Computed values

| Crystal | System | Theory | Remark | Result |
|---|---|---|---|---|
| gas-phase dissociative ionization e⁻ + MoMe6 → MoMe5⁺ (rearranged) + CH3 + 2 e⁻ | - | ωB97M-V//ωB97X-D3(BJ) | not checked against measurements | thermochemical threshold energy at 0 K 7.34 eV |
| aqueous cleavage of the Si-H bond of Si(OH)-H on an edge of a ten-atom cage cut from silicon and capped with H, as on a (100) face (a cluster model of silicon) by water | 3 further explicit waters, in pure water, associative path | ωB97M-V/SMD//B3LYP-D4 | this method missed its lab check | electronic energy of the reactant complex relative to the separated reactants -37.3 kJ/mol; electronic energy of the first transition state relative to the separated reactants (Si-O forms and 2 H transfers) 42.8 kJ/mol; electronic energy of the intermediate relative to the separated reactants (adduct) 32.1 kJ/mol; electronic energy of the second transition state relative to the separated reactants (Si-H breaks and 2 H transfers) 60.4 kJ/mol; electronic energy of the product complex relative to the separated reactants -88.2 kJ/mol |
| MoCl5 adsorbed on bare Mo(110) | coverage 0.89 per nm², intact | rev-vdW-DF2 | at best metastable, as a reacted form is lower in r2SCAN+rVV10 | shortest bond from adsorbate Mo to surface Mo 2.57 Å |
| ZrO2(-111) (monoclinic, hydroxylated, bridging OH at 4.5 nm⁻²) | O atom (in C7H12HfNO; bonded to H and Hf, and to Zr of the surface; accepting an H bond from O) of the adsorbed product of the step O-Hf(C5H5)(NMe2)2* + H2O → O-Hf(C5H5)(NMe2)(OH)* + HNMe2 (earlier: HfCp(NMe2)3 binds at O-H and loses NMe2 as HNMe2), coverage 0.75 per nm² | r2SCAN ΔSCF on r2SCAN+rVV10 geometries | its lab check passed, but had no case like this; the product may have lower forms | core-level O 1s binding energy (from the vacuum level of the adsorbate-free surface, calibrated to one measured line) 536.73 eV; core-level O 1s binding-energy shift (relative to the substrate's own line) 2.07 eV; initial-state part of the O 1s shift (relative to the substrate's own line) 1.04 eV; final-state (screening) part of the O 1s shift (relative to the substrate's own line) 1.03 eV |